{"formula": "Y4HfN5", "sg": "I4/m", "case": "B substituting for N (next to 2 Hf and 4 Y), 1 in 15", "xc": "r2SCAN", "lattice constant a [Å]": 7.644, "lattice constant c [Å]": 4.851, "mean distance from the doped site to its 6 nearest neighbours [Å]": 2.428, "change in volume per atom [%]": 2.084}
{"formula": "SiSSe", "sg": "P-1, no. 2", "xc": "DD-r²SCANH", "calculated widest gap near the Fermi level [eV]": 4.362, "calculated gap between filled and empty levels [eV]": 4.362}